First-principles data

With evGW@r2SCAN, we obtain for Ba3MgO4 (R-3c) a calculated band gap of 3.68 eV.
Calculations on BaHfSe3 (P-1) with DD-r2SCANH yield a calculated band gap of 1.11 eV.
With HSE06 hybrid DFT, we obtain for Cd$_3$Se$_2$Te (P3m1, No. 156) (+3% (0001) biaxial strain) a calculated band gap of 1.05 eV.
With HISS, we obtain for Bi$_2$GeO$_5$ (Cmc2$_1$, No. 36) a calculated band gap of 4.34 eV. Measurements on Bi2GeO5 (orthorhombic, Cmc21) find an optical gap of 3.35 eV (powder, nanostructure, from absorption edge near 370 nm, nanosheet microflowers, UV-vis diffuse reflectance).
With HSE06+D3(BJ), we obtain for IrSnSe$_4$ (C2/m, No. 12) (-1.6% (100) biaxial strain) a calculated band gap of 0.00 eV.
With DFT (PBEsol), we obtain for Mn$_2$HfGeN$_4$ (Cm, No. 8) (remark: not the ground state) a calculated band gap of 0.00 eV.
Calculations on ferroelectric orthorhombic hafnium oxide with r2SCAN meta-GGA yield a calculated band gap of 4.94 eV. Experimentally, HfO2 (monoclinic, P21/c) has a band gap of 5.7 eV.
With PBE0, we obtain for Rb$_2$BiOF$_5$ (I4mm, No. 107) a calculated band gap of 4.71 eV.